Simulation summary

HSE06 hybrid DFT gives As on Ga's site near the interface of Al2O3 on As-terminated In0.5Ga0.5As(001) (5.4 Å into the In0.5Ga0.5As from interface 2, the lower As-terminated (001) face of In0.5Ga0.5As against Al2O3, at a site bonded to 4 As) (remark: one site in one model) a net spin moment, q = +1 of 1 μB, a nearest-neighbor distance of the As atom, to As, charge state +1 of 2.531 Å, an IAO charge of the As atom, charge state +1 of 0.24 e and a largest local magnetic moment by Hirshfeld analysis, on As, charge state +1 of 0.23 μB.

HSE06 hybrid DFT gives H interstitial (H_i) near the interface, o-HfO2(100) on a-SiO2 (4.0 Å into the orthorhombic HfO2 from interface 2, bonded to 1 O at charge +1, bonded to 3 Hf at charge -2) (remark: one site in one model; its depth differs with its charge) a net spin moment, q = -2 of 1 μB, a minimum bond length at the H atom (H–Hf bond), charge state -2 of 1.927 Å, an IAO charge of the H atom, charge state -2 of -0.23 e and a largest local magnetic moment by Hirshfeld analysis, on Hf, charge state -2 of 0.29 μB.

HSE06 hybrid DFT gives H-decorated O vacancy near the interface of amorphous La2O3 on amorphous SiO2 (3.1 Å into the amorphous La2O3 from interface 1) (remark: one site in one model) a net spin moment, q = 0 of 1 μB, a minimum bond length at the H atom (H–La bond), charge state 0 of 2.355 Å, an IAO charge of the H atom, charge state 0 of -0.31 e and a largest local magnetic moment by Hirshfeld analysis, on La, charge state 0 of 0.20 μB.

HSE06 hybrid DFT predicts that a C vacancy near the interface of SiO2 on 4H-SiC(1-100) (3.8 Å into the 4H-SiC from interface 2, at a site bonded to 4 Si) (remark: one site in one model) has a net spin moment, q = -2 of 0.00 μB and a shortest Si–Si internuclear distance across the vacancy with defect charge q = -2 of 2.43 Å.

HSE06 hybrid DFT predicts that a gallium vacancy near the interface of SiO2 with the two polar faces of GaN (3.9 Å into the GaN from interface 2, the N face, (000-1), of GaN against SiO2, at a site bonded to 4 N) (remark: one site in one model) has a net spin moment, q = -2 of 1 μB, a shortest N–N internuclear distance across the vacancy with defect charge q = -2 of 3.44 Å and a largest local magnetic moment by Hirshfeld analysis, on N, charge state -2 of 0.76 μB.

HSE06+D3(BJ) predicts that an extra hydrogen atom in an interstitial position near the boundary between SiO2 (amorphous) and MoS2 (monolayer) (0.4 Å into the monolayer MoS2 from interface 2, bonded to 1 O at charge +1, bonded to 1 S at charge -1) (remark: one site in one model) has a net spin moment, q = -1 of 0.00 μB, a minimum bond length at the H atom (H–S bond), charge state -1 of 1.393 Å and an IAO charge of the H atom, charge state -1 of 0.02 e.

HSE06 hybrid DFT predicts that B occupying a lattice site of Si with additional H near the interface between a film of Si3N4 and its Si(001) substrate (0.7 Å into the Si from interface 1) (remark: one site in one model) has a net spin moment, q = 0 of 0.00 μB.

HSE06 hybrid DFT predicts that the complex of H with a Si dangling bond (three Si neighbors) in the vicinity of the Si(001)/HfSiO4 interface (0.7 Å into the Si from interface 1, the upper (001) face of Si against HfSiO4) (remark: one site in one model) has a net spin moment, q = 0 of 0.00 μB.

HSE06 hybrid DFT predicts that an O vacancy near the interface of orthorhombic Hf0.5Zr0.5O2(100) on amorphous Al2O3 (2.8 Å into the orthorhombic Hf0.5Zr0.5O2 from interface 2, at a site bonded to 2 Hf + 2 Zr) (remark: one site in one model) has a net spin moment, q = 0 of 0.00 μB and a shortest Hf-Zr distance across the vacancy in charge state 0 of 3.38 Å.

HSE06 hybrid DFT predicts that F-decorated O vacancy near the interface of amorphous HfO2 on amorphous Al2O3 (5.5 Å into the amorphous HfO2 from interface 1) (remark: one site in one model) has a net spin moment, q = +1 of 0.00 μB, a minimum bond length at the F atom (F–Hf bond), charge state +1 of 2.212 Å and an IAO charge of the F atom, charge state +1 of -0.54 e.

rev-vdW-DF2 on r2SCAN+rVV10 geometries gives one N atom on free-standing monolayer 1H-MoS2 with O in place of one S of the upper face (where it lands from above) a total magnetic moment μ_tot (spin contribution) of 1 μB.

HSE06 hybrid DFT gives N-decorated O vacancy near the interface of amorphous Al2O3 on amorphous InGaZn4O7 (1.9 Å into the amorphous Al2O3 from interface 1) (remark: one site in one model) a net spin moment, q = +5 of 0.00 μB, a minimum bond length at the N atom (N–O bond), charge state +5 of 1.216 Å and an IAO charge of the N atom, charge state +5 of 0.40 e.

RPBE-D3(0) on r2SCAN+rVV10 geometries predicts that a single F atom on a pristine freestanding 1H-MoS2 monolayer (at the transition state for passing through) (remark: bonds of the sheet break open) has a total magnetic moment μ_tot (spin contribution) of 1 μB.

HSE06 hybrid DFT predicts that an O atom replacing the N of an N dangling bond backed by two Si, near the Si3N4 interface on polar GaN faces (2.7 Å into the amorphous Si3N4 from interface 1, the Ga face, (0001), of GaN against Si3N4) (remark: one site in one model) has a net spin moment, q = 0 of 0.00 μB, a minimum bond length at the O atom (O–Si bond), charge state 0 of 1.641 Å and an IAO charge of the O atom, charge state 0 of -0.89 e.

HSE06 hybrid DFT gives S-site Mg in free-standing 2H-MoS2 single layer (remark: such sites, shapes and spins missed their lab check) a net magnetic moment from spin at q = 0 of 2 μB, a nearest-neighbour Mg–Mo distance in charge state 0 of 2.80 Å, a Q_B(Mg) at q = 0 of 1.51 e, a net magnetic moment from spin at q = -1 of 1 μB, a nearest-neighbour Mg–Mo distance in charge state -1 of 2.70 Å and a Q_B(Mg) at q = -1 of 1.50 e.

HSE06 hybrid DFT predicts that a Si dangling bond (backed by two Si and one Ge) with B in place of the Si near the interface of HfO2/SiO2 on Si0.75Ge0.25(001) strained to Si (0.5 Å into the Si0.75Ge0.25 from interface 1, the upper (001) face of Si0.75Ge0.25 against SiO2) (remark: one site in one model) has a net spin moment, q = -1 of 1 μB, a minimum bond length at the B atom (B–Si bond), charge state -1 of 2.013 Å, an IAO charge of the B atom, charge state -1 of -0.67 e and a largest local magnetic moment by Hirshfeld analysis, on B, charge state -1 of 0.43 μB.